Calculated properties

evGW0@r2SCAN gives Sr2Sc2O5 (C2/m) (at 5 GPa) a calculated min. direct gap of 5.684 eV.
HISS predicts that RbAgH2I4 (I222) has a calculated min. direct gap of 4.369 eV.
r2SCAN+D3(BJ) gives tetragonal Li<sub>2</sub>GaAlO<sub>4</sub> (I-4, #82) a calculated min. direct gap of 4.992 eV.
DD-r2SCANH predicts that monoclinic Ag<sub>2</sub>ZnSiSSe<sub>3</sub> (Cm, #8) ((100)-plane biaxial strain: -0.8%) has a calculated min. direct gap of 1.984 eV.